At the r2SCAN meta-GGA level, an O atom (bonded to 4 In; 2.97 Å from the defect) at an O vacancy (charge 0; the missing O was bonded to 2 In and 1 Ga; nearest metals In at 2.4 Å, In at 2.5 Å, Ga at 3.1 Å, Ga at 3.4 Å and In at 3.5 Å) in amorphous InGaZnO4 of low density (5.24 g/cm³) (remark: not checked against measurements; a learned potential made the glass; with the core hole its sign may differ) shows an initial-state O 1s binding-energy shift (relative to its element's mean in the defect-free film) of 0.18 eV and an initial-state O 1s binding-energy shift (relative to the same atom without the defect) of 0.17 eV.